Q: What does r2SCAN give for thortveitite-type Zn2P2O7?
A: The calculated least direct gap is 5.14 eV.

Q: What does r2SCAN give for LiTaO2 (P63/mmc)?
A: The calculated least direct gap is 2.13 eV.